Formula & Space group & System & Theory & Seebeck coefficient α for a doping density of 1e+18/cm³ at 600 K [μV/K] & Seebeck coefficient α for a doping density of 1e+19/cm³ at 600 K [μV/K] & Seebeck coefficient α for a doping density of 1e+20/cm³ at 600 K [μV/K] & Seebeck coefficient α for a doping density of 1e+21/cm³ at 600 K [μV/K] \\
\hline
trigonal Tb2O2S (terbium oxysulfide) & P-3m1, no. 164 & CB electrons & r2SCAN with spin–orbit coupling & -589 & -392 & -203 & -72 \\
cubic ZnBe3Te4 & P-43m, no. 215 & CB electrons & r2SCAN with spin–orbit coupling & -529 & -342 & -206 & -89 \\